Calculated properties

HSE06 run on LaSbS2F2 [Pmn21] finished: computed E_gap = 2.59 eV
PBEsol run on Li2KF3 [No. 139], on the lattice of RbLi2F3 finished: computed Eg^dir = 6.854 eV